Simulation summary

When the (0001) surface plane of alpha-quartz SiO2 (P3121) (11.0 Å thick film) is calculated with PBE, the calculated Eg is 3.64 eV. Experimentally, bulk SiO2 (quartz, P3121) has a band gap of 9.0 eV (approximate).
When boron substituting for germanium (BGe) in Si4GeC3 (P-43m) (on 1 of 4 sublattice sites) is calculated with PBE, the substitution energy E_sub is -1.99 eV.
We ran LDA on IrPd3 (P-3m1) and found that its minimum optical phonon frequency ω_min at the Γ point (imaginary modes negative) is 70.79 cm⁻¹.
We ran PET-OMat-S (machine-learned potential) on the (11-20) surface of TlBiSeTe (R3m) (6.5 Å film) and found that its specific surface energy is 0.37 J m⁻².
When NbBSi2 (R3m) is calculated with PET-OMat-S (machine-learned potential) (remark: doubtful: it relaxed to a cell whose proportions differ from the given one's by over 8%), the mean atomic volume is 13.8 Å³ per atom.
When PtPdZn2 (Pmmm) is calculated with PBEsol, the DOS near EF (about ±0.4 eV) is 0.208 states/eV per atom.
We ran r²SCAN+D4 on the (11-20) surface plane of HgZnO2 (P3m1) (6.8 Å thick film) and found that its calculated Eg is 1.53 eV.
We ran PBE on the (1 1 1) surface plane of Sr2FeH6 (Fm-3m) (4.3 Å thick film) (remark: doubtful) and found that its specific surface energy is 0.47 J m⁻².
We ran PBEsol on the (1 0 0) surface plane of body-centered tetragonal ZnO (5.5 Å thick film) and found that its specific surface energy is 0.62 J m⁻².
We ran HSE06@PBE on the (1 1 0) surface plane of 3C-GaP (7.7 Å thick film) and found that its calculated Eg is 1.93 eV. In the lab, bulk GaP (F-43m) shows a band gap of 2.26 eV (approximate).
We ran PET-OMat-S (machine-learned potential) on the (110) surface of TaNb3 (Fm-3m) (9.4 Å film) and found that its specific surface energy is 2.04 J m⁻².
We ran r²SCAN on Nb6AlSn (Pm-3) (remark: doubtful: the cell and its end members may not have kept one structure) and found that its enthalpy of mixing ΔH_mix from the Pm-3n end members Nb3Al and Nb3Sn is 2.021 meV/atom.
We ran LDA on B2 CoAl (Pm-3m) and found that its calculated Eg is 0.00 eV. Measurements on CoAl (Pm-3m) find a band gap of 0 eV (metallic, no gap).
When MnBi2Se2Te2 (R-3m) is calculated with LDA, the maximum spin magnetic moment on a single atom is 4.655 μB.
When the (11-20) surface plane of AuAlTe2 (P3m1) (6.6 Å thick film) is calculated with PBEsol, the specific surface energy is 0.11 J m⁻².
We ran LDA on Ta substituting for Nb (next to 6 N) in Nb3CN2 (P-6m2) (1 in 12) and found that its DOS near EF (about ±0.4 eV) is 0.387 states/eV per atom.